crystal & space group & functional & remark & result \\
\hline
ordered InP0.2As0.8 & I-4m2 & r²SCAN+D3(BJ) & - & cell volume per atom 27.5 Å³ per atom \\
Cs2KInCl4 & P2/m & DFT (PBEsol) & - & mean electronic dielectric constant ε_∞ 2.990; n_∞ (orientational average) 1.729 \\
YLu3O8 & Cm & MACE-MPA-0 (machine-learned potential) & without LO-TO splitting & maximum zone-center phonon frequency (no LO-TO splitting) 888 cm⁻¹ \\
AsGa3N4 & R3m & GFN1-xTB (tight binding) & - & lowest optical phonon frequency at Γ (imaginary shown as negative) -57.07 cm⁻¹ \\
ordered Na0.25Li0.75Cl & Imm2 & AM05 & - & directional harmonic mean hole mass ⟨1/m_h*⟩⁻¹ 1.228 m0 \\
Ga7P3As2Sb2 & R3m & HSE06 hybrid DFT & - & cell volume per atom 23.4 Å³ per atom \\
CaCu2C2 & Fddd & r²SCAN+SOC & - & enthalpy of formation 0.57 eV/atom \\
ordered Ga0.8Al0.2P & Imm2 & DFT-LDA & - & calculated VBM–CBM gap 1.47 eV \\
Y2AuGe & Amm2 & HSE06 hybrid DFT & without LO-TO splitting & maximum zone-center phonon frequency (no LO-TO splitting) 180 cm⁻¹ \\
BaSr5Zr6O18 & P-6m2 & HSE06 hybrid DFT & - & calculated VBM–CBM gap 4.92 eV \\
VSn3Se8 & P2/m & r2SCAN meta-GGA & doubtful: it includes the strain energy of another functional's geometry & enthalpy of formation -0.48 eV/atom \\
ScRhNiZn & F-43m & r2SCAN meta-GGA & doubtful: the average over energy may be far from the value at the Fermi level itself, and can even change the other way & D(E) averaged from about 0.2 eV below to about 0.2 eV above E_F 0.515 states/eV per atom \\
Rh2PdZn3 & P4/mmm & r2SCAN meta-GGA & - & cell length a 3.002 angstrom; lattice parameter c 8.976 angstrom; density 10.44 g/cm³; average nearest-neighbor distance 2.582 angstrom \\
SrBe2P2 & I4/mmm & HSE06 hybrid DFT & - & cell length a 3.663 angstrom; lattice parameter c 12.45 angstrom; density 3.332 g/cm³; average nearest-neighbor distance 2.416 angstrom \\
InGa5As6 & P-4m2 & r2SCAN meta-GGA & - & lowest optical phonon frequency at Γ (imaginary shown as negative) 48.13 cm⁻¹; average κ_L at 300 K 22.80 W/(m·K); 300 K lattice thermal conductivity (LTC) transverse to the c axis 25.71 W/(m·K); phonon thermal conductivity along the c-axis at 300 K 16.96 W/(m·K); κ_l,avg (300 K, no isotope scattering) 23.11 W/(m·K) \\
Y3AgAuIn & I4/mmm & SevenNet-0 (machine-learned potential) & - & bulk modulus B 67 GPa \\